DFT results

According to r2SCAN, an In atom (bonded to 6 O at 2.09 to 2.47 Å) in InGaZnO4 (amorphous, low density, 5.53 g/cm³) (undefected host, quenched structure no. 2) (remark: such values missed their lab check, which had only other elements; a learned potential made the glass) has a quadrupole coupling constant C_Q of ¹¹⁵In of 231 MHz and a quadrupolar asymmetry of 0.81.